Computed values

a single Mg adatom on Pd(100); RPBE (remark: the same calculation in r2SCAN+rVV10 missed its lab check on metal adatoms; the slab's magnetism may be an artefact); E_ads (vs. isolated atom, negative = bound) -2.632 eV